First-principles data

Crystal	Space group	Functional	Remark	Result
MgTiF6	R-3, No. 148	an optimally tuned hybrid (PBE-based)	-	calculated difference between the minimum direct gap and the fundamental gap with the optimally tuned hybrid functional 0.03 eV; optimally tuned short-range exact-exchange fraction 42.6 %; Wannier function spread (tuning orbital) 0.58 Å²
LaAgTe2 (10-12) surface	P3m1, No. 156	r²SCAN	-	surface energy per unit area 0.3 J m-2
SrMnO2I	Cmcm, No. 63	r2SCAN+U	-	modulus of elasticity in shear 25 GPa; Young's modulus E 64 GPa
Pd3Te4	C2/m	r²SCAN	-	formation energy per atom -0.3 eV per atom
LaAu3Si2	C2/m, No. 12	r²SCAN	-	principal plasma energy ratio ħω_p,mid/ħω_p,max 0.80; fraction of incident solar radiation absorbed by a flat surface 43 %; visible light transmission (VLT) at 10 nm film thickness 25 %; LSPR quality factor −ε′/ε″ (λ = 633 nm) 0.00; 633 nm reflectivity 53 %; 633 nm reflectivity contrast between light polarizations 10 points
BaCa2Sb2 (20-21) surface	P-3m1, No. 164	r2SCAN+rVV10	-	surface energy per unit area 0.6 J m-2
Zn3MnS4	I-42m	a learned potential, harmonic, on a structure that the potential relaxed and DFT didn't	-	lowest Γ-point optical phonon frequency from a machine-learned potential (negative if imaginary) 89 cm⁻¹; highest Γ-point phonon frequency without LO-TO splitting (machine-learning potential) 339 cm⁻¹; phonon ω_min over cell-doubling q (ML potential, < 0 if imaginary) 66 cm⁻¹; frequency of the most unstable phonon mode with a machine-learned interatomic potential (negative, or 0 if all modes are stable) 0 cm⁻¹; upper limit of the phonon spectrum predicted by an ML potential 359 cm⁻¹; average phonon frequency from a machine-learning interatomic potential 214 cm⁻¹
YTh3	Pm-3m, No. 221	r2SCAN+rVV10	-	crystallographic density Dx 10.28 g/cc; energy above the lowest-energy combination of other phases 67 meV atom⁻¹; cohesive energy per atom 5.78 eV per atom; total DOS at the Fermi energy 1.25 per eV per atom
Na3TiSe3	C2/m, No. 12	r2SCAN+rVV10	-	modulus of elasticity in shear 12 GPa; Young's modulus E 32 GPa
PoO2 (311) surface	Fm-3m, No. 225	r2SCAN+rVV10	perhaps lowered by a distortion	surface energy per unit area 0.8 J m-2
LiZnSb	P63mc	HSE06+D3	-	calculated band gap 0.9 eV
Sc4AsTe3	Pm-3m, No. 221	r²SCAN	-	formation energy per atom -1.3 eV per atom
Pd2PtCu (100) surface	Cmmm, No. 65	r²SCAN	-	electron work function 4.9 eV
ZnSiAsP	I2_12_12_1, No. 24	Boltzmann equation in r2SCAN	-	ratio of coherence conductivity κc to total lattice thermal conductivity κL at 300 K (BTE with the r2SCAN functional) 0.41 %; r2SCAN Boltzmann-transport lattice thermal conductivity anisotropy (highest/lowest direction) at 300 K 1.08; lowest principal lattice thermal conductivity at 300 K from the phonon Boltzmann equation with r2SCAN force constants 19.06 W m⁻¹ K⁻¹; r2SCAN BTE mode-averaged phonon linewidth normalized by frequency at 300 K 0.71 %; avg. lattice thermal conductivity (LTC) at 300 K with the r2SCAN meta-GGA 19.93 W m⁻¹ K⁻¹
Ga2C4As2N2H16S7	C2/c	r2SCAN+rVV10	-	formation energy per atom -0.3 eV per atom
Al2GeSe	I-42d, No. 122	r²SCAN	-	max. principal κL (300 K, BTE, r2SCAN) 23.03 W m⁻¹ K⁻¹